crystal  symmetry  method  direction-averaged hole mass mh (harmonic mean) [m0]  maximum zone-centre vibrational frequency of the computational cell [cm⁻¹]
Sr5S4Te  I4/m  DFT (r2SCAN)  0.552  235.6